Calculated properties

formula & space group & case & method & remark & hole effective mass m$_h$* harmonically averaged over directions [m_0] \\
\hline
trigonal ordered Sc$_{0.5}$Ga$_{0.5}$N & P3m1, No. 156 & +4.5% (11$\bar{2}$0) biaxial strain & LDA (VWN) & doubtful & 0.872 \\